First-principles data

PBEsol run on Co1 Si1 Ti1 [F-43m] finished: softest optical mode frequency at q = 0 (negative if unstable) = 213.5 cm⁻¹
PBEsol run on N2 Te1 U2 [I4/mmm] finished: magnetization M = 0.80 μB per atom
vdW-DF2 run on Ga1 Ir4 Sc5 [P4/mmm], same cell size and shape as Sc5Co4Ga (remark: doubtful) finished: N(E) within ~0.2 eV of E_F = 0.295 states/eV per atom
PBEsol run on Nb5 Ni2 [I4/mmm] finished: N(E) within ~0.2 eV of E_F = 1.019 states/eV per atom, elastic constant C11 = 248.3 GPa, elastic constant C12 = 187.2 GPa, elastic constant C13 = 145.8 GPa, elastic constant C33 = 294.4 GPa, elastic constant C44 = 40.15 GPa
r²SCAN+rVV10 run on Hf1 Mn2 Ni9 [P4/mmm], -1.5% strain applied along the [100] axis finished: N(E) within ~0.4 eV of E_F = 0.591 states/eV per atom, spin polarization near the Fermi level = -25.10 %, largest local magnetic moment (spin contribution) = 3.690 Bohr magnetons
HSE06 run on BaLaZnNbO6 [P1] finished: calculated band gap = 4.87 eV
MACE-MPA-0 (machine-learned potential) run on ScPt2Cd [P4/mmm] (remark: without LO-TO splitting) finished: highest phonon wavenumber at q = 0 (without LO–TO splitting) = 247 cm⁻¹
MACE-MPA-0 (machine-learned potential) run on Ta6FeSb2 [P-62m] finished: bulk modulus B = 212 GPa
HSE06 run on LiLa2FeO6 [R-3], -1.5% uniaxial strain along [0001] (remark: not the ground state) finished: unit-cell edge length a = 5.472 angstrom, c-axis length = 12.86 angstrom, ρ = 6.524 g/cm^3, mean NN distance = 1.973 angstrom, shortest bond length from O to its first coordination sphere = 1.830 angstrom, maximum first-shell O–neighbour separation r_max = 2.033 angstrom
PBEsol run on Nb2CoAl3 [R-3m] finished: heat of formation = -0.44 eV per atom
PBEsol run on Cs4AuH3 [Fmmm] finished: unit-cell edge length a = 9.352 angstrom, length of lattice vector b = 13.03 angstrom, c-axis length = 18.27 angstrom, ρ = 4.365 g/cm^3, mean NN distance = 3.182 angstrom
HLE17 run on La2Sn2O7 [Fd-3m] finished: calculated band gap = 3.16 eV [experimental value: band gap = 4.3 eV (pyrochlore)]